First-principles data

InGaTe2 in No. 140, uniaxial ε_[100] = -1.5%, ε_⊥ = 0 | MACE-MPA-0 (machine-learned potential) | strain energy: 0.760 meV/atom | uniaxial stress (tension positive): -0.528 GPa
Ba2La4SO7 in No. 160, ε_biax = +3% in the (0001) plane | GAM | strain energy: 14.54 meV/atom | mean in-plane normal stress in the tension-positive convention: 3.797 GPa
K2SnSe3 in P-1, -0.5% biaxial strain in the (001) plane | DFT (PBEsol) | strain energy: 0.120 meV/atom | mean in-plane normal stress in the tension-positive convention: -0.115 GPa
m-lanthanum niobate, ε_biax = +2% in the (010) plane | r2SCAN meta-GGA | strain energy: 8.397 meV/atom | mean in-plane normal stress in the tension-positive convention: 4.647 GPa